| crystal | system | functional | remark | result |
|---|---|---|---|---|
| otherwise Cl-covered Si(001)-2×1 | band of the symmetric As-Cl stretch of Cl bonded to As (one mode per cell) at the reacting site after the step AsCl3(g) → AsCl2* + Cl* (at the two atoms of one dimer (bare Si and bare Si)), 2.4 nm² cell | DFT-PBEsol | not checked against measurements; the product may have lower forms; rough, from few k-points | IR intensity per cell summed over both in-plane directions 12 km/mol |
| bare α-quartz SiO2(0001), closed by siloxane bridges | band of the antisymmetric C-H stretch of CH3 bonded to N (the highest in wavenumber of 4 such; one mode per cell) at the reacting site after the step Hf(NEtMe)4 → Hf(NEtMe)3* + NEtMe*, in-plane cell area of 1.4 nm² | r2SCAN+rVV10 | not checked against measurements; the product may have lower forms | IR intensity per cell with the field normal to the surface 2.1 km/mol |